ωB97M-V//ωB97X-D3(BJ) gives the gas-phase dissociative electron attachment e⁻ + Mg(SiH3)Cl → Mg(SiH3)⁻ + Cl (remark: not checked against measurements) a minimum energy thermochemically required for the reaction at 0 K of 3.62 eV.
LDA gives scandium and niobium co-doped ZrO2, monoclinic P21/c polymorph, 12.5% and 12.5% of cation sites respectively (stress-free, one quasi-random Zr24Sc4Nb4O64 cell) (remark: not checked against measurements) a ΔE relative to the polar Pca2_1 phase of -41.5 meV per formula unit.
r2SCAN-D4//ωB97X-D3(BJ) gives the gas-phase dissociative ionization e⁻ + IF2 → IF⁺ + F + 2 e⁻ (remark: not checked against measurements) a minimum energy thermochemically required for the reaction at 0 K of 12.73 eV.
rev-vdW-DF2//r2SCAN+rVV10 gives an inhibitor layer of methanethiol (bound by MeSH + NH2* → CH3S* + NH3) on a-Si3N4 with 4.3 NH2/nm² and 4.3 NH/nm² (1.16 nm² cell) (remark: r2SCAN+rVV10 missed its lab check on layers' densities and losses; one patch of a glass that a learned potential made; the slab has a lower form; this layer may not form) a maximum coverage before sites run out or added molecules gain over 0.5 eV less than the first of 3.4 molecules per nm².
B3LYP-D4/C-PCM with no outer waters gives [Fe(C2H8N2)(H2O)4]²⁺(aq) (octahedral, quintet, ligand bound by 2 amine N; ligand, in any protonation state: ethylenediamine) a Fe–N(amine) distance of 2.186 angstrom, a r_min(Fe–O_water) of 2.166 angstrom and a maximum Fe–O distance to coordinated water of 2.192 angstrom.
HSE06 ΔSCF gives an Al atom (bonded to 4 O at 1.75 to 1.83 Å; 4.8 Å into the amorphous Al2O3 from the interface at the Ga face (0001) of Al0.25Ga0.75N) in a stack of Al2O3/Al0.25Ga0.75N(0001) interface (remark: atoms' shifts narrowly missed their lab check; one small model of the interface; the glass has partly ordered; the frozen core made Al's shifts 12% off in test molecules; includes this model's interface dipole) an Al 2p core-level shift with respect to the mean binding energy in the Al0.25Ga0.75N interior of 1.61 eV.
ωB97M-V//ωB97X-D3(BJ) predicts that I⁻ formation from gaseous WO2I by electron-induced ion-pair dissociation, leaving WO2⁺ (remark: not checked against measurements) has a minimum energy thermochemically required for the reaction at 0 K of 9.24 eV.
r2SCAN on r2SCAN+rVV10 geometries gives a surface O atom (bonded to Si, and to Hf of the adsorbate; 0.3 Å below the adsorbate-free surface's top heavy atom) beside the adsorbed product of the step O-HfCl3* + glycol → O-HfCl2(OCH2CH2OH)* + HCl (earlier: HfCl4 binds at O-H and loses Cl as HCl) on (101)-oriented α-cristobalite SiO2 with a single-silanol surface concentration of 4.9 × 10¹⁴ cm⁻² (coverage 0.61 per nm²) (remark: the product may have lower forms) an atoms-in-molecules (AIM) charge on O in the ground state of -1.44 e and a Bader charge on O in the core-hole state, including the charge of the hole of -0.82 e.
RPBE predicts that the coincidence interface of tetragonal MoSi2(110) with β-Si3N4(0001) (matched at 3:1 surface cells, rotated by 29.9°, Si3N4 strained by 3.1% and 2.8%) (remark: not checked against measurements; an idealized interface; a lower structure may exist; its electronic or magnetic state is unsure) has a work of cleaving inside the MoSi2, leaving its interfacial layer attached of 3.13 J/m².
PBEsol gives a cluster of 5 Al atoms on a MoS2 monolayer (lowest form found, unreacted with the surface) (remark: the same calculation in r2SCAN+rVV10 missed its lab check; a larger cell may hold a lower, longer shape) a cluster binding energy per atom vs. separated adatoms on the surface (positive = bound) of 0.72 eV, a detachment energy of one atom to an isolated adatom of 0.93 eV, an E_form per atom (vs. bulk metal) of 1.44 eV, an E_b/n relative to isolated gas-phase atoms (positive = bound) of 2.37 eV and a reaction energy for dissociation into adsorbed fragments of 3 and 2 atoms of 1.85 eV.
r2SCAN+rVV10 gives a free-standing (-201) film of 6 cation layers cut from β (C2/m) Ga2O3 (indexed on a 12.2 × 3.0 × 5.8 Å cell, 2×1 cell, with 6 H2O taken up on each face per 45 Å² cell) (remark: not checked against measurements; some molecules are loosely bound and turn easily; sensitive to the arrangement of H; the k-mesh can miss a band edge) an electron affinity E_vac − E_C (bulk E_C, avg. of both faces) of 4.11 eV.
r2SCAN+rVV10 gives aluminum-doped tetragonal ZrO2 (space group P42/nmc) with Al on 6.25% of its cation sites and compensating vacancies on 1.56% of its O sites (clamped to the polar phase's (111) plane at 0% biaxial strain, in its own lowest orientation, one quasi-random Zr30Al2O63 cell) a mean Born charge of aluminum of 3.24 e, a mean Born charge of zirconium of 5.35 e and a mean Born charge of oxygen of -2.65 e.
transition-state theory on r2SCAN+rVV10 with PBEsol's prefactor gives an isolated Mo adatom at an Ni-alloyed close-packed step edge on Mo(110) (Ni in alternate edge sites) (remark: this method missed its lab check on barriers; the adatom is metastable, as it's lower once it enters or rearranges the surface; the slab's magnetism may be an artefact; the added element's arrangement is assumed) a ledge-diffusion hop rate per path along the step bottom at 25 °C of 4.7 s⁻¹, a ledge-diffusion hop rate per path along the step bottom at 100 °C of 1100 s⁻¹, a ledge-diffusion hop rate per path along the step bottom at 250 °C of 590000 s⁻¹ and a ledge-diffusion hop rate per path along the step bottom at 400 °C of 1.9e+07 s⁻¹.
HSE06 on r2SCAN geometries gives an O atom (bonded to 1 In and 3 Zn; 2.72 Å from the defect) at interstitial H (charge -1; as a hydroxyl; nearest metals Zn at 2.4 Å, Zn at 2.5 Å, Zn at 2.6 Å, Zn at 2.6 Å and Zn at 2.7 Å) in amorphous ternary oxide containing indium and zinc in a mole ratio of 1 to 3 (remark: such values missed their lab check; a learned potential made the glass; it may ionize in a larger cell; metals trap two of the electrons, and in HSE06 such forms are almost never as stable as charge +1) a ¹⁷O quadrupolar coupling constant C_Q of -2.53 MHz.
PBEsol ΔSCF on r2SCAN+rVV10 geometries predicts that a Cl atom (bonded to Si) of intact adsorbed Si(nPr)Cl3 on a-Al2O3 with OH coverage of 7.2 nm⁻² (coverage 0.90 per nm²) (remark: its lab check passed, but had no case like this; one small patch, and a learned potential made the glass; the surface is metastable, as it has a lower form; at best metastable, as a reacted form is lower; a bond of the surface opens) has a Cl 2p3/2 binding energy (referenced to the vacuum level of the adsorbate-free surface, calibrated to one measured line) of 204.81 eV.
ωB97M(2)//PBE0-D3(BJ) predicts that the gas-phase reaction SeCl(OSiMe3) → SeCl + OSiMe3 (remark: not checked against measurements) has a bond dissociation energy at 298 K (as an enthalpy) of 286.8 kJ/mol.